Within r2SCAN+rVV10, a C atom (bonded to 3 H and C) of intact adsorbed MeCHO on dried a-SiO2 slab with a free OH coverage of 1.4 nm⁻² and strained Si exposed at the surface (areal coverage of 0.69 per square nanometer) (remark: one small patch, and a learned potential made the glass; the surface is metastable, as it has a lower form; at best metastable, as a reacted form is lower) is found to have a distance from C to its nearest bonded H neighbour of 1.09 Å, a max. C-H bond distance of 1.10 Å, a d(C–C) of 1.46 Å and a height above the topmost non-hydrogen atom of the adsorbate-free surface of 0.5 Å.